Relaxed structures from a DFT study of NbN (Fm-3m); in uniaxial strain normal to (111)

They can include metastable forms, forms that only their symmetry keeps from distorting, and reference structures, such as a clean host or a free molecule. Many lattices were held, and may come from another functional.

The crystal (NbN), relaxed in r2SCAN with its uniaxial tensile strain held at 1.2% and no other strain:
{"group": "R-3m", "cell": {"a": 3.119, "c": 7.732}, "sites": [["N", "3b", 0, 0, 0.5], ["Nb", "3a", 0, 0, 0]]}

The crystal (NbN), relaxed in r2SCAN with its uniaxial tensile strain held at 3% and no other strain:
{"group": "R-3m", "cell": {"a": 3.119, "c": 7.87}, "sites": [["N", "3b", 0, 0, 0.5], ["Nb", "3a", 0, 0, 0]]}

The crystal (NbN), relaxed in r2SCAN with its uniaxial tensile strain held at 6% and no other strain:
{"group": "R-3m", "cell": {"a": 3.119, "c": 8.099}, "sites": [["N", "3b", 0, 0, 0.5], ["Nb", "3a", 0, 0, 0]]}

The crystal (NbN), relaxed in r2SCAN with its uniaxial tensile strain held at 9% and no other strain:
{"group": "R-3m", "cell": {"a": 3.119, "c": 8.328}, "sites": [["N", "3b", 0, 0, 0.5], ["Nb", "3a", 0, 0, 0]]}

The crystal (NbN), relaxed in r2SCAN with its uniaxial tensile strain held at 12% and no other strain:
{"group": "R-3m", "cell": {"a": 3.119, "c": 8.557}, "sites": [["N", "3b", 0, 0, 0.5], ["Nb", "3a", 0, 0, 0]]}

The crystal (NbN), relaxed in r2SCAN with its uniaxial tensile strain held at 15% and no other strain:
{"group": "R-3m", "cell": {"a": 3.119, "c": 8.786}, "sites": [["N", "3b", 0, 0, 0.5], ["Nb", "3a", 0, 0, 0]]}

The crystal (NbN), relaxed in r2SCAN with its uniaxial tensile strain held at 18% and no other strain:
{"group": "R-3m", "cell": {"a": 3.119, "c": 9.016}, "sites": [["N", "3b", 0, 0, 0.5], ["Nb", "3a", 0, 0, 0]]}

The crystal (NbN), relaxed in r2SCAN with its uniaxial tensile strain held at 21% and no other strain:
{"group": "R-3m", "cell": {"a": 3.119, "c": 9.245}, "sites": [["N", "3b", 0, 0, 0.5], ["Nb", "3a", 0, 0, 0]]}

The crystal (NbN), relaxed in r2SCAN with its uniaxial tensile strain held at 24% and no other strain:
{"group": "R-3m", "cell": {"a": 3.119, "c": 9.474}, "sites": [["N", "3b", 0, 0, 0.5], ["Nb", "3a", 0, 0, 0]]}

The crystal (NbN), relaxed in r2SCAN with its uniaxial tensile strain held at 27% and no other strain:
{"group": "R-3m", "cell": {"a": 3.119, "c": 9.703}, "sites": [["N", "3b", 0, 0, 0.5], ["Nb", "3a", 0, 0, 0]]}

The crystal (NbN), relaxed in r2SCAN with its uniaxial tensile strain held at 30% and no other strain:
{"group": "R-3m", "cell": {"a": 3.119, "c": 9.932}, "sites": [["N", "3b", 0, 0, 0.5], ["Nb", "3a", 0, 0, 0]]}

The crystal (NbN), relaxed in r2SCAN with its uniaxial tensile strain held at 33% and no other strain:
{"group": "R-3m", "cell": {"a": 3.119, "c": 10.162}, "sites": [["N", "3b", 0, 0, 0.5], ["Nb", "3a", 0, 0, 0]]}

The crystal (NbN), relaxed in r2SCAN with its uniaxial tensile strain held at 36% and no other strain:
{"group": "R-3m", "cell": {"a": 3.119, "c": 10.391}, "sites": [["N", "3b", 0, 0, 0.5], ["Nb", "3a", 0, 0, 0]]}

The crystal (NbN), relaxed in r2SCAN with its uniaxial tensile strain held at 39% and no other strain:
{"group": "R-3m", "cell": {"a": 3.119, "c": 10.62}, "sites": [["N", "3b", 0, 0, 0.5], ["Nb", "3a", 0, 0, 0]]}

The crystal (NbN), relaxed in r2SCAN with its uniaxial tensile strain held at 42% and no other strain:
{"group": "R-3m", "cell": {"a": 3.119, "c": 10.849}, "sites": [["N", "3b", 0, 0, 0.5], ["Nb", "3a", 0, 0, 0]]}

The crystal (NbN), relaxed in r2SCAN with its uniaxial tensile strain held at 45% and no other strain:
{"group": "R-3m", "cell": {"a": 3.119, "c": 11.079}, "sites": [["N", "3b", 0, 0, 0.5], ["Nb", "3a", 0, 0, 0]]}

The crystal (NbN), relaxed in r2SCAN with its uniaxial tensile strain held at 48% and no other strain:
{"group": "R-3m", "cell": {"a": 3.119, "c": 11.308}, "sites": [["N", "3b", 0, 0, 0.5], ["Nb", "3a", 0, 0, 0]]}

The crystal (NbN), relaxed in r2SCAN with its uniaxial tensile strain held at 51% and no other strain:
{"group": "R-3m", "cell": {"a": 3.119, "c": 11.537}, "sites": [["N", "3b", 0, 0, 0.5], ["Nb", "3a", 0, 0, 0]]}

The crystal (NbN), relaxed in r2SCAN with its uniaxial tensile strain held at 54% and no other strain:
{"group": "R-3m", "cell": {"a": 3.119, "c": 11.766}, "sites": [["N", "3b", 0, 0, 0.5], ["Nb", "3a", 0, 0, 0]]}

The crystal (NbN), relaxed in r2SCAN with its uniaxial tensile strain held at 57% and no other strain:
{"group": "R-3m", "cell": {"a": 3.119, "c": 11.995}, "sites": [["N", "3b", 0, 0, 0.5], ["Nb", "3a", 0, 0, 0]]}

The crystal (NbN), relaxed in r2SCAN with its uniaxial tensile strain held at 60% and no other strain:
{"group": "R-3m", "cell": {"a": 3.119, "c": 12.225}, "sites": [["N", "3b", 0, 0, 0.5], ["Nb", "3a", 0, 0, 0]]}

The crystal (NbN), relaxed in PBEsol with its uniaxial tensile strain held at 1.2% and no other strain:
{"group": "R-3m", "cell": {"a": 3.098, "c": 7.678}, "sites": [["N", "3b", 0, 0, 0.5], ["Nb", "3a", 0, 0, 0]]}

The crystal (NbN), relaxed in PBEsol with its uniaxial tensile strain held at 3% and no other strain:
{"group": "R-3m", "cell": {"a": 3.098, "c": 7.815}, "sites": [["N", "3b", 0, 0, 0.5], ["Nb", "3a", 0, 0, 0]]}

The crystal (NbN), relaxed in PBEsol with its uniaxial tensile strain held at 6% and no other strain:
{"group": "R-3m", "cell": {"a": 3.098, "c": 8.043}, "sites": [["N", "3b", 0, 0, 0.5], ["Nb", "3a", 0, 0, 0]]}

The crystal (NbN), relaxed in PBEsol with its uniaxial tensile strain held at 9% and no other strain:
{"group": "R-3m", "cell": {"a": 3.098, "c": 8.27}, "sites": [["N", "3b", 0, 0, 0.5], ["Nb", "3a", 0, 0, 0]]}

The crystal (NbN), relaxed in PBEsol with its uniaxial tensile strain held at 12% and no other strain:
{"group": "R-3m", "cell": {"a": 3.098, "c": 8.498}, "sites": [["N", "3b", 0, 0, 0.5], ["Nb", "3a", 0, 0, 0]]}

The crystal (NbN), relaxed in PBEsol with its uniaxial tensile strain held at 15% and no other strain:
{"group": "R-3m", "cell": {"a": 3.098, "c": 8.726}, "sites": [["N", "3b", 0, 0, 0.5], ["Nb", "3a", 0, 0, 0]]}

The crystal (NbN), relaxed in PBEsol with its uniaxial tensile strain held at 18% and no other strain:
{"group": "R-3m", "cell": {"a": 3.098, "c": 8.953}, "sites": [["N", "3b", 0, 0, 0.5], ["Nb", "3a", 0, 0, 0]]}

The crystal (NbN), relaxed in PBEsol with its uniaxial tensile strain held at 21% and no other strain:
{"group": "R-3m", "cell": {"a": 3.098, "c": 9.181}, "sites": [["N", "3b", 0, 0, 0.5], ["Nb", "3a", 0, 0, 0]]}

The crystal (NbN), relaxed in PBEsol with its uniaxial tensile strain held at 24% and no other strain:
{"group": "R-3m", "cell": {"a": 3.098, "c": 9.408}, "sites": [["N", "3b", 0, 0, 0.5], ["Nb", "3a", 0, 0, 0]]}

The crystal (NbN), relaxed in PBEsol with its uniaxial tensile strain held at 27% and no other strain:
{"group": "R-3m", "cell": {"a": 3.098, "c": 9.636}, "sites": [["N", "3b", 0, 0, 0.5], ["Nb", "3a", 0, 0, 0]]}

The crystal (NbN), relaxed in PBEsol with its uniaxial tensile strain held at 30% and no other strain:
{"group": "R-3m", "cell": {"a": 3.098, "c": 9.864}, "sites": [["N", "3b", 0, 0, 0.5], ["Nb", "3a", 0, 0, 0]]}

The crystal (NbN), relaxed in PBEsol with its uniaxial tensile strain held at 33% and no other strain:
{"group": "R-3m", "cell": {"a": 3.098, "c": 10.091}, "sites": [["N", "3b", 0, 0, 0.5], ["Nb", "3a", 0, 0, 0]]}

The crystal (NbN), relaxed in PBEsol with its uniaxial tensile strain held at 36% and no other strain:
{"group": "R-3m", "cell": {"a": 3.098, "c": 10.319}, "sites": [["N", "3b", 0, 0, 0.5], ["Nb", "3a", 0, 0, 0]]}

The crystal (NbN), relaxed in PBEsol with its uniaxial tensile strain held at 39% and no other strain:
{"group": "R-3m", "cell": {"a": 3.098, "c": 10.547}, "sites": [["N", "3b", 0, 0, 0.5], ["Nb", "3a", 0, 0, 0]]}

The crystal (NbN), relaxed in PBEsol with its uniaxial tensile strain held at 42% and no other strain:
{"group": "R-3m", "cell": {"a": 3.098, "c": 10.774}, "sites": [["N", "3b", 0, 0, 0.5], ["Nb", "3a", 0, 0, 0]]}

The crystal (NbN), relaxed in PBEsol with its uniaxial tensile strain held at 45% and no other strain:
{"group": "R-3m", "cell": {"a": 3.098, "c": 11.002}, "sites": [["N", "3b", 0, 0, 0.5], ["Nb", "3a", 0, 0, 0]]}

The crystal (NbN), relaxed in PBEsol with its uniaxial tensile strain held at 48% and no other strain:
{"group": "R-3m", "cell": {"a": 3.098, "c": 11.229}, "sites": [["N", "3b", 0, 0, 0.5], ["Nb", "3a", 0, 0, 0]]}

The crystal (NbN), relaxed in PBEsol with its uniaxial tensile strain held at 51% and no other strain:
{"group": "R-3m", "cell": {"a": 3.098, "c": 11.457}, "sites": [["N", "3b", 0, 0, 0.5], ["Nb", "3a", 0, 0, 0]]}

The crystal (NbN), relaxed in PBEsol with its uniaxial tensile strain held at 54% and no other strain:
{"group": "R-3m", "cell": {"a": 3.098, "c": 11.685}, "sites": [["N", "3b", 0, 0, 0.5], ["Nb", "3a", 0, 0, 0]]}

The crystal (NbN), relaxed in PBEsol with its uniaxial tensile strain held at 57% and no other strain:
{"group": "R-3m", "cell": {"a": 3.098, "c": 11.912}, "sites": [["N", "3b", 0, 0, 0.5], ["Nb", "3a", 0, 0, 0]]}

The crystal (NbN), relaxed in PBEsol with its uniaxial tensile strain held at 60% and no other strain:
{"group": "R-3m", "cell": {"a": 3.098, "c": 12.14}, "sites": [["N", "3b", 0, 0, 0.5], ["Nb", "3a", 0, 0, 0]]}

The crystal (NbN), relaxed in RPBE with its uniaxial tensile strain held at 1.2% and no other strain:
{"group": "R-3m", "cell": {"a": 3.141, "c": 7.786}, "sites": [["N", "3b", 0, 0, 0.5], ["Nb", "3a", 0, 0, 0]]}

The crystal (NbN), relaxed in RPBE with its uniaxial tensile strain held at 3% and no other strain:
{"group": "R-3m", "cell": {"a": 3.141, "c": 7.924}, "sites": [["N", "3b", 0, 0, 0.5], ["Nb", "3a", 0, 0, 0]]}

The crystal (NbN), relaxed in RPBE with its uniaxial tensile strain held at 6% and no other strain:
{"group": "R-3m", "cell": {"a": 3.141, "c": 8.155}, "sites": [["N", "3b", 0, 0, 0.5], ["Nb", "3a", 0, 0, 0]]}

The crystal (NbN), relaxed in RPBE with its uniaxial tensile strain held at 9% and no other strain:
{"group": "R-3m", "cell": {"a": 3.141, "c": 8.386}, "sites": [["N", "3b", 0, 0, 0.5], ["Nb", "3a", 0, 0, 0]]}

The crystal (NbN), relaxed in RPBE with its uniaxial tensile strain held at 12% and no other strain:
{"group": "R-3m", "cell": {"a": 3.141, "c": 8.617}, "sites": [["N", "3b", 0, 0, 0.5], ["Nb", "3a", 0, 0, 0]]}

The crystal (NbN), relaxed in RPBE with its uniaxial tensile strain held at 15% and no other strain:
{"group": "R-3m", "cell": {"a": 3.141, "c": 8.848}, "sites": [["N", "3b", 0, 0, 0.5], ["Nb", "3a", 0, 0, 0]]}

The crystal (NbN), relaxed in RPBE with its uniaxial tensile strain held at 18% and no other strain:
{"group": "R-3m", "cell": {"a": 3.141, "c": 9.078}, "sites": [["N", "3b", 0, 0, 0.5], ["Nb", "3a", 0, 0, 0]]}

The crystal (NbN), relaxed in RPBE with its uniaxial tensile strain held at 21% and no other strain:
{"group": "R-3m", "cell": {"a": 3.141, "c": 9.309}, "sites": [["N", "3b", 0, 0, 0.5], ["Nb", "3a", 0, 0, 0]]}

The crystal (NbN), relaxed in RPBE with its uniaxial tensile strain held at 24% and no other strain:
{"group": "R-3m", "cell": {"a": 3.141, "c": 9.54}, "sites": [["N", "3b", 0, 0, 0.5], ["Nb", "3a", 0, 0, 0]]}

The crystal (NbN), relaxed in RPBE with its uniaxial tensile strain held at 27% and no other strain:
{"group": "R-3m", "cell": {"a": 3.141, "c": 9.771}, "sites": [["N", "3b", 0, 0, 0.5], ["Nb", "3a", 0, 0, 0]]}

The crystal (NbN), relaxed in RPBE with its uniaxial tensile strain held at 30% and no other strain:
{"group": "R-3m", "cell": {"a": 3.141, "c": 10.002}, "sites": [["N", "3b", 0, 0, 0.5], ["Nb", "3a", 0, 0, 0]]}

The crystal (NbN), relaxed in RPBE with its uniaxial tensile strain held at 33% and no other strain:
{"group": "R-3m", "cell": {"a": 3.141, "c": 10.232}, "sites": [["N", "3b", 0, 0, 0.5], ["Nb", "3a", 0, 0, 0]]}

The crystal (NbN), relaxed in RPBE with its uniaxial tensile strain held at 36% and no other strain:
{"group": "R-3m", "cell": {"a": 3.141, "c": 10.463}, "sites": [["N", "3b", 0, 0, 0.5], ["Nb", "3a", 0, 0, 0]]}

The crystal (NbN), relaxed in RPBE with its uniaxial tensile strain held at 39% and no other strain:
{"group": "R-3m", "cell": {"a": 3.141, "c": 10.694}, "sites": [["N", "3b", 0, 0, 0.5], ["Nb", "3a", 0, 0, 0]]}

The crystal (NbN), relaxed in RPBE with its uniaxial tensile strain held at 42% and no other strain:
{"group": "R-3m", "cell": {"a": 3.141, "c": 10.925}, "sites": [["N", "3b", 0, 0, 0.5], ["Nb", "3a", 0, 0, 0]]}

The crystal (NbN), relaxed in RPBE with its uniaxial tensile strain held at 45% and no other strain:
{"group": "R-3m", "cell": {"a": 3.141, "c": 11.156}, "sites": [["N", "3b", 0, 0, 0.5], ["Nb", "3a", 0, 0, 0]]}

The crystal (NbN), relaxed in RPBE with its uniaxial tensile strain held at 48% and no other strain:
{"group": "R-3m", "cell": {"a": 3.141, "c": 11.387}, "sites": [["N", "3b", 0, 0, 0.5], ["Nb", "3a", 0, 0, 0]]}

The crystal (NbN), relaxed in RPBE with its uniaxial tensile strain held at 51% and no other strain:
{"group": "R-3m", "cell": {"a": 3.141, "c": 11.617}, "sites": [["N", "3b", 0, 0, 0.5], ["Nb", "3a", 0, 0, 0]]}

The crystal (NbN), relaxed in RPBE with its uniaxial tensile strain held at 54% and no other strain:
{"group": "R-3m", "cell": {"a": 3.141, "c": 11.848}, "sites": [["N", "3b", 0, 0, 0.5], ["Nb", "3a", 0, 0, 0]]}

The crystal (NbN), relaxed in RPBE with its uniaxial tensile strain held at 57% and no other strain:
{"group": "R-3m", "cell": {"a": 3.141, "c": 12.079}, "sites": [["N", "3b", 0, 0, 0.5], ["Nb", "3a", 0, 0, 0]]}

The crystal (NbN), relaxed in RPBE with its uniaxial tensile strain held at 60% and no other strain:
{"group": "R-3m", "cell": {"a": 3.141, "c": 12.31}, "sites": [["N", "3b", 0, 0, 0.5], ["Nb", "3a", 0, 0, 0]]}
